Computed values

the reaction CNC(CH3)NCHO* + O* → CNC(CH3)NCO* + OH* on Ir(111) | r2SCAN+rVV10//rev-vdW-DF2 (remark: the same calculation in rev-vdW-DF2 missed its lab check) | activation barrier from the separately adsorbed reactants 2.48 eV
*NH2 + *O → *NH + *OH on the mixed Al/Co-terminated CoAl(110) surface | r2SCAN+rVV10//rev-vdW-DF2 (remark: the same calculation in rev-vdW-DF2 missed its lab check; a lower minimum lies just before the saddle; the slab's lower magnetic state isn't used) | activation barrier from the separately adsorbed reactants 0.86 eV
reaction SiCl* + H* → HCl* + Si* on Si-terminated C49-TiSi2(021) (axes a < c < b) | RPBE//rev-vdW-DF2 | activation barrier from the separately adsorbed reactants 1.72 eV
the reaction cyclo[C(C(C)(CH2))CHCHC(CH2)CHCH]* + O* → cyclo[C(C(C)(CH))CHCHC(CH2)CHCH]* + OH* on Ru(0001) | rev-vdW-DF2 (remark: this method missed its lab check) | activation barrier from the separately adsorbed reactants 1.72 eV
reaction MoI4* + Si* → MoI3* + SiI* on Si-terminated tetragonal MoSi2(112) | rev-vdW-DF2 (remark: this method missed its lab check; a lower path, on which other bonds change too, may exist) | activation barrier from the separately adsorbed reactants 0.90 eV
RuCl4 + AlH2 → AlH2Cl + RuCl3 reaction with all species adsorbed on Al-terminated RuAl(100) | r2SCAN+rVV10//rev-vdW-DF2 (remark: the same calculation in rev-vdW-DF2 missed its lab check) | activation barrier from the separately adsorbed reactants 0.77 eV
reaction Rh(acac)(CO)2* + H* → Rh(CO)2* + Hacac* on Rh(211), Hacac: acetylacetone (enol), acac: acetylacetonate | r2SCAN+rVV10//rev-vdW-DF2 (remark: the same calculation in rev-vdW-DF2 missed its lab check; the slab's lower magnetic state isn't used) | activation barrier from the separately adsorbed reactants 0.99 eV
surface step H2* + Br* → HBr* + H* over N/Ti-terminated TiN(100) | optB88-vdW//rev-vdW-DF2 (remark: the same calculation in rev-vdW-DF2 missed its lab check; freeing the products takes more than this barrier; a reactant or product has no intact minimum) | activation barrier from the separately adsorbed reactants 1.90 eV
bimolecular surface reaction of Al(CH3)2 and WBr5 adsorbates to Al(CH3)2Br and WBr4 adsorbates on the (110) face of tungsten | RPBE//rev-vdW-DF2 (remark: close to its periodic image, so may depend on the cell's size; only an estimate, as no saddle converged; a reactant or product has no intact minimum) | activation barrier from the separately adsorbed reactants 0.14 eV
the reaction AlH(CH3)2Cl* + NiCl* → AlH(CH3)Cl* + Ni(CH3)Cl* on Al/Ni-terminated NiAl(110) | rev-vdW-DF2 (remark: this method missed its lab check; the path may rise further; only an estimate, as no saddle converged) | activation barrier from the separately adsorbed reactants 0.41 eV
step in which adsorbed NH2 and adsorbed O react to give adsorbed NH and adsorbed OH on Mo(111) | optB88-vdW//rev-vdW-DF2 (remark: the same calculation in rev-vdW-DF2 missed its lab check) | activation barrier from the separately adsorbed reactants 0.80 eV
NH2* + O* → NH* + OH* on Al-terminated θ-CuAl2(001) | RPBE//rev-vdW-DF2 (remark: the saddle has no imaginary mode on a rigid slab) | activation barrier from the separately adsorbed reactants 1.25 eV
adsorbed TaI5 + adsorbed Al → adsorbed TaI4 + adsorbed AlI on Al-terminated Al3Ta(110) | RPBE//rev-vdW-DF2 (remark: close to its periodic image, so may depend on the cell's size) | activation barrier from the separately adsorbed reactants 0.17 eV
Al(CH3CH(CH2)CH3)2* + Ti(CH3)Cl3* → Al(CH3CH(CH2)CH3)2Cl* + Ti(CH3)Cl2* on the Al-terminated γ-TiAl(110) surface | r2SCAN+rVV10//rev-vdW-DF2 (remark: the same calculation in rev-vdW-DF2 missed its lab check; only an estimate, as no saddle converged; the slab's lower magnetic state isn't used) | activation barrier from the separately adsorbed reactants 0.55 eV
surface reaction Ni(acac)2(ads) + H(ads) → Ni(acac)(ads) + Hacac(ads) on Ni(111), Hacac: acetylacetone (enol), acac: acetylacetonate | rev-vdW-DF2 (remark: this method missed its lab check; close to its periodic image, so may depend on the cell's size; the saddle is only one stage's, and another may be higher; DFT didn't follow the whole path) | activation barrier from the separately adsorbed reactants 1.18 eV
the reaction Ti(N(CH3)2)2Cl2* + AlH3* → Ti(N(CH3)2)2Cl* + AlH3Cl* on Al-terminated Al3Ti(110) | rev-vdW-DF2 (remark: this method missed its lab check) | activation barrier from the separately adsorbed reactants 0.71 eV
the reaction NH3* + O* → NH2* + OH* on Si-terminated CoSi2(111) | optB88-vdW//rev-vdW-DF2 (remark: the same calculation in rev-vdW-DF2 missed its lab check; a lower minimum lies just before the saddle; the top lies below the separated reactants or products) | activation barrier from the separately adsorbed reactants -0.31 eV
the reaction NH3* + Br* → NH2* + HBr* on N-terminated ε-TaN(10-11) | optB88-vdW//rev-vdW-DF2 (remark: the same calculation in rev-vdW-DF2 missed its lab check; probably too high; only an estimate, as no saddle converged) | activation barrier from the separately adsorbed reactants 2.03 eV
reaction Ni(CH2CHCH2)(Cp)* + H* → Ni(CH2CHCH2)* + CpH* on Ni/Si-terminated NiSi(111) | RPBE//rev-vdW-DF2 (remark: the path may rise further; the barrier may be far too high, as the path may not begin at the reactant's lowest pose; only an estimate, as no saddle converged) | activation barrier from the separately adsorbed reactants 1.67 eV
reaction Mo(OH)* + H* → Mo* + H2O* on Mo/N-terminated β-Mo2N(001) | optB88-vdW//rev-vdW-DF2 (remark: the same calculation in rev-vdW-DF2 missed its lab check; the saddle is only one stage's, and another may be higher; a much lower path may exist; DFT didn't follow the whole path) | activation barrier from the separately adsorbed reactants 2.03 eV
elementary step *H2O + *O → 2 *OH over Pt(111) | r2SCAN+rVV10//rev-vdW-DF2 (remark: the same calculation in rev-vdW-DF2 missed its lab check; the top lies below the separated reactants or products) | activation barrier from the separately adsorbed reactants 0.36 eV
reaction CuI* + Al* → AlI* + Cu* on Cu(111) | rev-vdW-DF2 (remark: this method missed its lab check; close to its periodic image, so may depend on the cell's size; a lower minimum lies just before the saddle; the top lies below the separated reactants or products) | activation barrier from the separately adsorbed reactants -0.19 eV
reaction ScCp2Cl* + H* → ScCpCl* + CpH* on Al/Sc-terminated Al3Sc(111) | RPBE//rev-vdW-DF2 (remark: DFT didn't follow the whole path; an earlier saddle may be higher) | activation barrier from the separately adsorbed reactants 1.19 eV
step in which adsorbed CH3CH(CH)NC(CH3)N and adsorbed O react to give adsorbed CH3CH(C)NC(CH3)N and adsorbed OH on Co(0001) | r2SCAN+rVV10//rev-vdW-DF2 (remark: the same calculation in rev-vdW-DF2 missed its lab check) | activation barrier from the separately adsorbed reactants 1.33 eV
the reaction Al(CH3CH(CH2)CH3)3Cl* + Rh(PF3)2* → Al(CH3CH(CH2)CH3)2Cl* + Rh(CH3CH(CH2)CH3)(PF3)2* on Al/Rh-terminated RhAl(110) | optB88-vdW//rev-vdW-DF2 (remark: the same calculation in rev-vdW-DF2 missed its lab check) | activation barrier from the separately adsorbed reactants 1.03 eV
the reaction SiN(CH3)2* + H* → HN(CH3)2* + Si* on Si-terminated NbSi2(10-12) | r2SCAN+rVV10//rev-vdW-DF2 (remark: the same calculation in rev-vdW-DF2 missed its lab check; the saddle is only one stage's, and another may be higher; DFT didn't follow the whole path) | activation barrier from the separately adsorbed reactants 1.46 eV
surface reaction Ir(CH2CHCH2)3(ads) + H(ads) → Ir(CH2CHCH2)2(ads) + CH3CHCH2(ads) on Si-terminated IrSi(011) (lattice parameters b < a < c) | RPBE//rev-vdW-DF2 (remark: DFT didn't follow the whole path) | activation barrier from the separately adsorbed reactants 1.06 eV